{"formula": "amorphous InGaZnO4 quenched at 3 K/ps", "case": "O atom (bonded to 2 In, 1 Ga and 1 Zn; to 2 In and 1 Ga without the defect; 3.98 Å from the defect) at an O vacancy (charge +2; the missing O was bonded to 1 In, 1 Ga and 2 Zn; nearest metals Zn at 2.1 Å, Zn at 2.2 Å, Ga at 2.2 Å, In at 2.3 Å and Ga at 2.9 Å)", "xc": "HSE06 on r²SCAN geometries", "remark": "such values missed their lab check; a learned potential made the glass", "¹⁷O quadrupolar coupling constant C_Q [MHz]": 4.85}